Computed values

Crystal  Space group  Method  Result  experiment
(H3O)2(NO2)(NO3)3  P1  r2SCAN+rVV10  mass per unit volume 1.73 g/cm³; signed distance to the hull of all other phases (positive above) 28 meV/atom; E_coh per atom 3.61 eV/atom  -
PbBiCuO2Se  P4/nmm, tetragonal  r2SCAN+rVV10  mass per unit volume 9.10 g/cm³; signed distance to the hull of all other phases (positive above) 13 meV/atom; E_coh per atom 3.96 eV/atom  -
Cu6Au3Si  C2/m, monoclinic  r2SCAN  mass per unit volume 12.35 g/cm³; signed distance to the hull of all other phases (positive above) 44 meV/atom; E_coh per atom 3.85 eV/atom; electronic density of states at the Fermi level N(E_F) 0.29 per eV per atom  -
Rb2NiAl4Si2  I4/mmm, tetragonal  r2SCAN+rVV10  mass per unit volume 3.30 g/cm³; signed distance to the hull of all other phases (positive above) 31 meV/atom; E_coh per atom 3.69 eV/atom; electronic density of states at the Fermi level N(E_F) 0.19 per eV per atom  -
3R-YCuO2  -  r2SCAN  mass per unit volume 5.00 g/cm³; signed distance to the hull of all other phases (positive above) 21 meV/atom; E_coh per atom 6.02 eV/atom  -
CaPd3  Pm-3m, cubic  r2SCAN  mass per unit volume 8.74 g/cm³; signed distance to the hull of all other phases (positive above) 49 meV/atom; E_coh per atom 4.12 eV/atom; electronic density of states at the Fermi level N(E_F) 0.72 per eV per atom  -
TiMoTe4  Pm, monoclinic  r2SCAN+D4  mass per unit volume 6.77 g/cm³; signed distance to the hull of all other phases (positive above) 107 meV/atom; electronic density of states at the Fermi level N(E_F) 0.24 per eV per atom  -
LiInOF2  Pnma  r2SCAN+rVV10  mass per unit volume 4.73 g/cm³; signed distance to the hull of all other phases (positive above) 80 meV/atom; E_coh per atom 4.39 eV/atom  -
Mn6Ga2B  I4/mmm, tetragonal  r2SCAN  mass per unit volume 6.58 g/cm³; signed distance to the hull of all other phases (positive above) 70 meV/atom; E_coh per atom 3.64 eV/atom; electronic density of states at the Fermi level N(E_F) 0.45 per eV per atom  -
Li2VO3(OH)  P21, monoclinic  r2SCAN+D4  mass per unit volume 2.65 g/cm³; signed distance to the hull of all other phases (positive above) 37 meV/atom  -
TiPd2Be  Fm-3m, cubic  r2SCAN  mass per unit volume 8.21 g/cm³; signed distance to the hull of all other phases (positive above) 85 meV/atom; E_coh per atom 4.67 eV/atom; electronic density of states at the Fermi level N(E_F) 0.63 per eV per atom  -
InGa3Te4  Pm, monoclinic  r2SCAN+rVV10  mass per unit volume 5.45 g/cm³; signed distance to the hull of all other phases (positive above) 14 meV/atom; E_coh per atom 3.13 eV/atom  -
KScTe2  R-3m  r2SCAN+rVV10  mass per unit volume 4.41 g/cm³; signed distance to the hull of all other phases (positive above) -85 meV/atom; E_coh per atom 4.02 eV/atom  -
TiAs (titanium arsenide)  P63/mmc, hexagonal  LAK  mass per unit volume 5.75 g/cm³; electronic density of states at the Fermi level N(E_F) 0.47 per eV per atom  -
KYO2  R-3m, rhombohedral  r2SCAN+rVV10  mass per unit volume 4.20 g/cm³; signed distance to the hull of all other phases (positive above) -154 meV/atom; E_coh per atom 5.81 eV/atom  -
BaAc4NiS4  Pmmn, orthorhombic  r2SCAN  mass per unit volume 7.10 g/cm³; electronic density of states at the Fermi level N(E_F) 0.49 per eV per atom  -
Cu2Au3  P4132  r2SCAN  mass per unit volume 15.69 g/cm³; signed distance to the hull of all other phases (positive above) 30 meV/atom; E_coh per atom 3.63 eV/atom; electronic density of states at the Fermi level N(E_F) 0.36 per eV per atom  -
SrGa2Si2O8  C2/c, monoclinic  r2SCAN  mass per unit volume 3.74 g/cm³; signed distance to the hull of all other phases (positive above) 19 meV/atom; E_coh per atom 5.81 eV/atom  -
TlGaSe2 (thallium gallium diselenide)  I4/mcm, tetragonal  r2SCAN  mass per unit volume 6.72 g/cm³; signed distance to the hull of all other phases (positive above) 11 meV/atom; E_coh per atom 3.18 eV/atom  density 6.72 g/cm³ (TlSe type, high-pressure form II, directly measured density)
Mg9Co3Ga4O9  P4/mmm, tetragonal  r2SCAN  mass per unit volume 5.29 g/cm³; signed distance to the hull of all other phases (positive above) 73 meV/atom; E_coh per atom 4.78 eV/atom; electronic density of states at the Fermi level N(E_F) 0.06 per eV per atom  -
BaPd3Al2  P6/mmm, hexagonal  r2SCAN  mass per unit volume 7.32 g/cm³; signed distance to the hull of all other phases (positive above) 19 meV/atom; E_coh per atom 4.39 eV/atom; electronic density of states at the Fermi level N(E_F) 0.26 per eV per atom  -
Pd4In3Sb5  P-43m, cubic  r2SCAN  mass per unit volume 8.31 g/cm³; signed distance to the hull of all other phases (positive above) 68 meV/atom; E_coh per atom 3.37 eV/atom; electronic density of states at the Fermi level N(E_F) 0.35 per eV per atom  -
Rh4PtCu4Zn7Ge2  P4/mmm, tetragonal  r2SCAN  mass per unit volume 10.26 g/cm³; signed distance to the hull of all other phases (positive above) 62 meV/atom; E_coh per atom 3.72 eV/atom; electronic density of states at the Fermi level N(E_F) 0.29 per eV per atom  -
Ga16Al15Ge2As31  R3m, rhombohedral  r2SCANh  mass per unit volume 4.54 g/cm³  -
Sr11EuBi12Cu12S36  Pm, monoclinic  r2SCANh  mass per unit volume 5.69 g/cm³; signed distance to the hull of all other phases (positive above) 1 meV/atom  -
Sc3Cu2ZnN  Fd-3m, cubic  r2SCAN  mass per unit volume 5.49 g/cm³; signed distance to the hull of all other phases (positive above) 19 meV/atom; E_coh per atom 4.56 eV/atom; electronic density of states at the Fermi level N(E_F) 0.72 per eV per atom  -
Ba7(BO3)3(PO4)Te  P63mc  r2SCAN  mass per unit volume 5.31 g/cm³; signed distance to the hull of all other phases (positive above) 43 meV/atom; E_coh per atom 5.96 eV/atom  -
CsIr4Al3Ge  P4/nmm, tetragonal  r2SCAN+rVV10  mass per unit volume 10.83 g/cm³; signed distance to the hull of all other phases (positive above) 66 meV/atom; E_coh per atom 5.88 eV/atom; electronic density of states at the Fermi level N(E_F) 0.25 per eV per atom  -
SO3  R-3c  r2SCAN+rVV10  mass per unit volume 4.35 g/cm³; signed distance to the hull of all other phases (positive above) 801 meV/atom; E_coh per atom 3.27 eV/atom  SO3 (phase not stated): density 2.285 g/cm³ (195 K), cohesive energy 1480.8 kJ/mol, or 3.8369 eV per atom (enthalpy of atomisation at 298.15 K)
Ba2AlNbO6  P-3m1  r2SCAN  mass per unit volume 6.20 g/cm³; signed distance to the hull of all other phases (positive above) 16 meV/atom; E_coh per atom 6.34 eV/atom  -
GaVO2  R-3m  r2SCAN  mass per unit volume 5.64 g/cm³; signed distance to the hull of all other phases (positive above) 146 meV/atom; E_coh per atom 5.27 eV/atom; electronic density of states at the Fermi level N(E_F) 0.25 per eV per atom  -
MoS2  P-6m2  r2SCAN+rVV10  mass per unit volume 4.49 g/cm³; signed distance to the hull of all other phases (positive above) 25 meV/atom; E_coh per atom 5.00 eV/atom  MoS2 (P63/mmc): cohesive energy 5.13 eV per atom (heats of formation); MoS2 (molybdenite, P63/mmc): density 5.06 g/cm³